First-principles data

With DFT-PBEsol, we obtain for the (11-20) surface of In2NSb (R3m) (5.8 Å film) a density of states within about 0.2 eV of the Fermi energy of 0.223 states/eV per atom.